{"formula": "bare α-Al2O3(0001)", "case": "ligand transfer O* + NbCl5 → O-NbCl4* + Cl*, which hands Cl to a top Al atom (originally bonded to 3 O), 1.37 nm² cell", "xc": "r²SCAN+rVV10", "equilibrium length of the newly formed Cl-Al bond in the optimized product structure [Å]": 2.14, "equilibrium length of the newly formed Nb-O bond in the optimized product structure [Å]": 2.23}
{"formula": "gaseous SiH2(NC4H8)", "case": "name: dihydrido(pyrrolidino)silicon", "xc": "ωB97M-V//ωB97X-D3(BJ)", "remark": "not checked against measurements", "adiabatic ionization potential [eV]": 6.07}
{"formula": "orthorhombic Pd₂Sn", "sg": "Pnma", "case": "r2SCAN-relaxed structure, b < a < c", "xc": "r2SCAN", "resistivity–mean free path product for transport along a, constant-λ approximation [×10⁻¹⁶ Ω m²]": 13.8, "product of bulk resistivity and electron mean free path for current along b, with constant mean free path [×10⁻¹⁶ Ω m²]": 12.0, "resistivity–mean free path product for transport along c, constant-λ approximation [×10⁻¹⁶ Ω m²]": 17.8, "ρ×λ figure of merit (constant mean free path, from the isotropic average of the conductivity tensor) [×10⁻¹⁶ Ω m²]": 14.1}
{"formula": "amorphous InGaZnO4", "case": "In atom (bonded to 5 O; to 6 O without the defect; 3.93 Å from the defect) at an O vacancy holding one H (charge -1; as H on metal; the missing O was bonded to 1 In, 1 Ga and 1 Zn; nearest metals In at 1.6 Å, Ga at 1.7 Å, Zn at 2.5 Å, Zn at 2.7 Å and Ga at 3.7 Å)", "xc": "HSE06 on r²SCAN geometries", "remark": "such values missed their lab check, which had only other elements; a learned potential made the glass; metals trap two of the electrons, and in HSE06 such forms are almost never as stable as charge +1", "¹¹⁵In C_Q [MHz]": 167}
{"formula": "α-cristobalite SiO₂(101) slab bearing 4.9 single silanols (≡Si-OH) per square nanometer of surface", "case": "band of the Hf-N stretch of N bonded to two C and Hf (mixed with the rock of CH3 bonded to N; one mode per cell) at the reacting site after the step O-H* + HfCp(NMe2)3 → O-Hf(C5H5)(NMe2)2* + HNMe2, computational cell 1.6 nm² in area", "xc": "rev-vdW-DF2", "remark": "the product may have lower forms", "mean length of the bonds involved in the stretch [Å]": 2.021}
{"formula": "the reaction CHCHCHCHC* + O* → CCHCHCHC* + OH* on Co(0001)", "xc": "optB88-vdW//rev-vdW-DF2", "remark": "the same calculation in rev-vdW-DF2 missed its lab check; the program warned about an electronic state", "E_act vs. separately adsorbed reactants [eV]": 1.09}
{"formula": "isolated Ca⁰–I⁰ atom pair", "case": "lowest state found, referenced to the free atoms", "xc": "scalar-relativistic PBE0", "remark": "not checked against measurements", "pair potential V(r) at r = 0.25 Å [eV]": 10834.3, "pair potential V(r) at r = 0.3 Å [eV]": 7050.8, "pair potential V(r) at r = 0.35 Å [eV]": 4757.8, "pair potential V(r) at r = 0.4 Å [eV]": 3346.2, "pair potential V(r) at r = 0.45 Å [eV]": 2438.8, "pair potential V(r) at r = 0.5 Å [eV]": 1827.9}
{"formula": "isolated F⁰–Na⁰ atom pair", "case": "lowest-energy electronic solution found", "xc": "scalar-relativistic r²SCAN", "E(HOMO) at a distance of 0.8 Å [eV]": -3.79, "E(HOMO) at a distance of 0.9 Å [eV]": -3.43, "E(HOMO) at a distance of 1 Å [eV]": -3.06, "E(HOMO) at a distance of 1.1 Å [eV]": -2.96, "E(HOMO) at a distance of 1.2 Å [eV]": -3.50, "E(HOMO) at a distance of 1.3 Å [eV]": -4.27}
{"formula": "Ir(111)-(2×2)-O (θ = 1/4, fcc sites)", "case": "surface Ir atom (bonded to 9 Ir, and to Si of the adsorbate; 1.2 Å below the adsorbate-free surface's top heavy atom) beside reacted Si2Cl6 (split into Cl2Si (on Ir and O), Cl3OSi (with O from the slab, on Ir) and Cl (on Ir)), adsorbed at a surface density of 0.98 × 10¹⁴ per cm²", "xc": "RPBE ΔSCF on r²SCAN+rVV10 geometries", "remark": "its lab check passed, but had no case like this; other products may be lower", "Fermi-referenced Ir 4f7/2 XPS binding energy calibrated to a single measured peak [eV]": 60.61, "ΔEB(Ir 4f7/2) relative to the substrate line [eV]": -0.20}
{"formula": "carbon in-diffusion at Rh(100)", "case": "1.7 C atoms per nm², from the lowest-energy adsorption site to the lowest-energy subsurface site at depth ≤ 2.15 Å", "xc": "rev-vdW-DF2", "overall classical barrier height (ZPE excluded) [eV]": 1.91, "ZPE correction to the activation energy [eV]": -0.01, "attempt frequency at 300 °C [s⁻¹]": 6.2e+12}
{"formula": "one adsorbed W atom on an Re(0001) substrate", "xc": "PBEsol", "remark": "the same calculation in r2SCAN+rVV10 missed its lab check on metal adatoms", "energy change on adsorbing an isolated atom on the surface (negative if bound) [eV]": -7.239}
{"formula": "MoCl₅ adsorbed on tetragonal MoSi₂(110) with mixed Mo/Si termination", "xc": "detailed balance with unit sticking on optB88-vdW//rev-vdW-DF2", "remark": "the same calculation in rev-vdW-DF2 missed its lab check on binding energies", "log10 k_des (s⁻¹) at 200 °C": -41.6, "log10 k_des (s⁻¹) at 300 °C": -31.2, "log10 k_des (s⁻¹) at 400 °C": -23.8}
{"formula": "Nb(110) at a terrace loading of 3.3 Cl/nm²", "case": "etch step *NbCl2 + *Cl → NbCl3(g) (the Nb is an adatom, and takes Cl from the terrace), periodic surface cell, 1.23 nm² in area", "xc": "transition-state theory on r²SCAN+rVV10", "remark": "not checked against measurements; the products lie above the transition state", "log10 k for crossing the barrier at 25 °C (k in s⁻¹)": 2.5, "log10 k for crossing the barrier at 250 °C (k in s⁻¹)": 7.0, "log10 k for crossing the barrier at 600 °C (k in s⁻¹)": 9.4}
{"formula": "m-HfO₂", "case": "O monovacancy neighboring a F atom occupying an O lattice site, global-minimum configuration found for each charge state", "xc": "r2SCAN", "remark": "not checked against measurements", "relaxation volume ΔV_rel of the +1 charge state, Fermi energy at the valence band edge [Å3]": -1.7, "relaxation volume for q = +1, EF at the CBM [Å3]": -0.9, "sensitivity of the defect formation energy to biaxial tensile strain in the (001) plane, charge state +1, electron chemical potential at the VBM [meV/%]": 18, "strain derivative of the defect formation energy under uniaxial tension along [100], charge state +1, Fermi level at the VBM [meV/%]": 33}
{"formula": "dissociative electron attachment to gas-phase CHI₂ yielding CHI⁻ + I", "xc": "CCSD(T)//ωB97X-D3(BJ)", "remark": "not checked against measurements", "thermochemical onset at 0 K [eV]": 0.72}
{"formula": "4H-SiC", "sg": "P63mc", "case": "Si on C's site, in its lowest form at each charge", "xc": "r2SCAN", "remark": "not checked against measurements", "ε(0/+) − Ev [eV]": 0.15, "dε(+1/0)/dP, referenced to the VBM [meV/GPa]": 5, "shift per unit pressure of the (+1/0) trap depth measured from the conduction band edge, EC − ET [meV/GPa]": -3}
{"formula": "isolated Ca⁰–Hf⁰ atom pair", "case": "lowest state identified, spin-unrestricted SCF", "xc": "scalar-relativistic r²SCAN", "mean-square total spin ⟨S²⟩ at a distance of 0.3 Å": 2.01, "mean-square total spin ⟨S²⟩ at a distance of 0.35 Å": 2.01, "mean-square total spin ⟨S²⟩ at a distance of 0.4 Å": 2.08, "mean-square total spin ⟨S²⟩ at a distance of 0.45 Å": 2.05, "mean-square total spin ⟨S²⟩ at a distance of 0.5 Å": 2.03, "mean-square total spin ⟨S²⟩ at a distance of 0.6 Å": 2.01}
{"formula": "gas-phase ion-pair formation e⁻ + ZnH(tBu) → Zn(tBu)⁺ + H⁻ + e⁻", "xc": "ωB97M-V//ωB97X-D3(BJ)", "remark": "not checked against measurements", "thermochemical onset at 0 K [eV]": 9.05}
{"formula": "hydrogen-passivated (2×1) reconstruction of the silicon (001) surface, outside the reaction site", "case": "reaction Si2H6(g) → SiH3* + SiH3* (dissociative adsorption) at the two atoms of one dimer (bare Ge and bare Ge), slab model with a 2.36 nm² lateral cell", "xc": "r²SCAN+rVV10", "TS bond distance Si-Ge, shorter of the two bonds formed in the reaction [Å]": 2.57, "distance between Si and Ge at the transition state, the longer of two bonds the reaction forms [Å]": 2.94, "TS bond length of the Si–Si bond that is cleaved [Å]": 2.51, "lower bound on the imaginary vibrational wavenumber of the transition state [cm-1]": 214}
{"formula": "bare (101) surface of anatase TiO₂", "case": "ordered monolayer of the thiol C8H18S (R-SH → RS* + H*, R = octyl, H* on a surface anion), grafting density 5.17 molecules/nm², 2 per simulation cell", "xc": "r²SCAN+rVV10 on rev-vdW-DF2 geometries", "remark": "this kind of calculation missed its lab check; such changes were mostly too negative; protons moved, so the layer isn't quite the equation's product", "work function shift ΔΦ on coating (vacuum-level step, excluding band bending) [eV]": -1.31}
{"formula": "wurtzite GaN co-doped with Mg (4.17% of cation sites) and Si (4.17% of cation sites)", "case": "zero stress, one Ga₄₄Mg₂Si₂N₄₈ special quasirandom structure (SQS), single-domain", "xc": "PBEsol", "remark": "not checked against measurements", "C11 [GPa]": 339, "C12 [GPa]": 127, "C13 [GPa]": 93, "C33 [GPa]": 374, "C44 [GPa]": 91}
{"formula": "Al8Mo3", "sg": "C2/m", "case": "0.2 at.% excess Mo, cell with β = 101°", "xc": "RPBE + dilute-defect thermodynamics", "remark": "the same calculation in r2SCAN missed its lab check on diffusion in compounds; a lower path may exist", "sum of effective vacancy formation and migration energies for Mo vacancy diffusion along b at 300 °C [eV]": 6.24, "effective activation energy for diffusion along b via the Al antisite-vacancy pair at 300 °C (formation + migration) [eV]": 9.66, "effective activation energy for diffusion along b via the Mo antisite-vacancy pair at 300 °C (formation + migration) [eV]": 2.03, "effective activation energy for divacancy-mediated diffusion along the b axis at 300 °C (formation + migration) [eV]": 6.46, "sum of effective formation and migration energies for Mo interstitial diffusion along b at 300 °C [eV]": 4.59}
{"formula": "gas-phase reaction SiH3(NMe2) → SiH2(NMe2) + H", "xc": "PBE0-D3(BJ)", "r(Si-H), leaving ligand, reactant geometry [Å]": 1.497, "Wiberg-Mayer bond order to the leaving group (total)": 0.89, "relaxed force constant of the breaking bond [N/m]": 265, "Σq_Bader over the atoms of the leaving ligand, reactant state [e]": -0.69, "ΔE_elec for dissociation into unrelaxed fragments [kJ mol⁻¹]": 370}
{"formula": "a regular Ga-O bond near the interface of amorphous HfO2 on amorphous InGa3Zn2O8", "case": "2.2 Å into the amorphous InGa3Zn2O8 from interface 1, total charge 0, reaction: Ga-O + H2O → Ga-OH + H-O", "xc": "r²SCAN + harmonic transition-state theory", "remark": "one path at one site in one model; may include a change elsewhere in the stack; only H's modes are counted, with one too many at the saddle; no tunnelling; not checked against measurements", "forward H/D kinetic isotope effect at 125 °C": 1.0, "forward H/D kinetic isotope effect at 400 °C": 1.0, "factor by which the reverse reaction is faster with hydrogen than with deuterium at 125 °C": 1.1, "factor by which the reverse reaction is faster with hydrogen than with deuterium at 400 °C": 1.1}
{"formula": "isolated O⁰–Zn⁰ atom pair", "case": "lowest-energy electronic solution found", "xc": "scalar-relativistic r²SCAN", "E(HOMO) at a distance of 0.125 Å [eV]": -4.84, "E(HOMO) at a distance of 0.15 Å [eV]": -5.73, "E(HOMO) at a distance of 0.2 Å [eV]": -5.46, "E(HOMO) at a distance of 0.25 Å [eV]": -4.95, "E(HOMO) at a distance of 0.3 Å [eV]": -4.59, "E(HOMO) at a distance of 0.35 Å [eV]": -7.48}
{"formula": "(2×4) mixed-dimer phase of the bare InP(001) surface", "case": "reaction SiH4(g) → SiH3* + H* (dissociative adsorption; SiH3 goes to the P atom and H to the In atom) at the two atoms of one dimer (bare In and bare P), slab model with a 2.77 nm² lateral cell", "xc": "transition-state theory on HSE06-D3(BJ)//r²SCAN+rVV10", "remark": "r2SCAN+rVV10 missed its lab check on barriers", "log10 of the reaction rate per free site in s⁻¹ from the gas at 1 Torr and 400 °C": -0.8, "log10 of the reaction rate per free site in s⁻¹ from the gas at 1 Torr and 550 °C": -0.1, "log10 of the reaction rate per free site in s⁻¹ from the gas at 1 Torr and 700 °C": 0.4, "log k (base 10, s⁻¹) referenced to the adsorbed state, T = 400 °C": 6.4, "log k (base 10, s⁻¹) referenced to the adsorbed state, T = 550 °C": 7.4}
{"formula": "O-vacancy defect near the interface of an amorphous SiO₂ film on amorphous InGaZnO₄ (model #2)", "case": "5.4 Å into the amorphous SiO2 from interface 1, total charge 0, reaction: Si-Si + H2S → Si-SH + H-Si", "xc": "r²SCAN+rVV10", "remark": "one path at one site in one model; an end point may not be fully relaxed; not checked against measurements", "formation energy of the final state from the neutral site and gas-phase H₂S [eV]": 0.18}
{"formula": "gas-phase dissociative electron attachment e⁻ + Sn(OEt) → Sn⁻ + OEt", "xc": "B2GP-PLYP-D3(BJ)//ωB97X-D3(BJ)", "remark": "not checked against measurements; a structure keeps a stray imaginary mode", "thermochemical onset at 0 K [eV]": 2.09}
{"formula": "amorphous oxide with a metal composition of In:Ga:Zn = 1:1:4", "case": "Zn atom (bonded to 4 O; 3.97 Å from the defect) at interstitial H (charge +1; as a hydroxyl; nearest metals Zn at 2.3 Å, Zn at 2.4 Å, Zn at 2.5 Å, Zn at 2.6 Å and In at 2.7 Å)", "xc": "r2SCAN", "remark": "not checked against measurements; a learned potential made the glass; without the cell's charged background, about 0.2 eV higher per unit of positive charge; with the core hole its sign may differ", "initial-state Zn 1s core-level binding energy shift relative to the Zn average in the defect-free film [eV]": 0.08, "initial-state Zn 1s core-level binding energy shift relative to the same atom in the defect-free structure [eV]": -0.01}
{"formula": "gas-phase dissociative ionization e⁻ + SnMe2(NH2)2 → SnMe(NH2)2⁺ + CH3 + 2 e⁻", "xc": "B2GP-PLYP-D3(BJ)//ωB97X-D3(BJ)", "remark": "not checked against measurements", "thermochemical onset at 0 K [eV]": 9.04}
{"formula": "ZnO in the wurtzite structure", "case": "single-domain (0001) epitaxial film, -1% in-plane biaxial strain", "xc": "r²SCAN+rVV10", "remark": "not checked against measurements", "C11 [GPa]": 213, "C12 [GPa]": 138, "C13 [GPa]": 123, "C33 [GPa]": 244, "C44 [GPa]": 34}
{"formula": "OH/H-terminated Si(100)-(2×1), one OH and one H per dimer, with the OH groups all on one side of the row", "case": "etch step (*Si)2(*SiH)Si(OH) + H2O(g) → (*Si)(*SiH)Si(OH)2 + *SiH (H2O breaking the Si-Si back bond), periodic surface cell, 1.18 nm² in area", "xc": "transition-state theory on HSE06-D3(BJ)//r²SCAN+rVV10", "remark": "r2SCAN+rVV10 missed its lab check on barriers", "log10 of the reaction rate per free site (s⁻¹) from the gas at 1 Torr and 25 °C": -14.6, "log10 of the reaction rate per free site (s⁻¹) from the gas at 1 Torr and 250 °C": -7.6, "log10 of the reaction rate per free site (s⁻¹) from the gas at 1 Torr and 600 °C": -3.7, "common logarithm of the elementary-step rate constant in s⁻¹ at 25 °C, referenced to the adsorbed state": -14.1, "common logarithm of the elementary-step rate constant in s⁻¹ at 250 °C, referenced to the adsorbed state": -2.7, "common logarithm of the elementary-step rate constant in s⁻¹ at 600 °C, referenced to the adsorbed state": 3.3}